DFT results

At the GGA-PBEsol level, VTi4TaC3 [P3m1] shows a mean atomic volume of 12.5 Å³/atom.

At the AM05 level, InSbO3 [R3m] (P = 6 GPa) shows a mean atomic volume of 14.7 Å³/atom.

According to LDA, AuHf4C2As [P-6m2] has a mean atomic volume of 15.4 Å³/atom.

According to GGA-PBEsol, Zr2C [C2/m] has a mean atomic volume of 16.8 Å³/atom.

At the r2SCAN+SOC level, Fe4LaCa3C4 [I4mm] ((100) plane strained biaxially by -0.5%) shows a mean atomic volume of 16.2 Å³/atom.

At the GGA-PBEsol level, CuIr2Ta [I4/mmm] shows a mean atomic volume of 14.3 Å³/atom.

According to GGA-PBEsol, TiRuHf2O8 [Cmmm] has a mean atomic volume of 11.4 Å³/atom.

At the r²SCAN level, Ag2CuMg4 [R-3m] shows a mean atomic volume of 19.0 Å³/atom.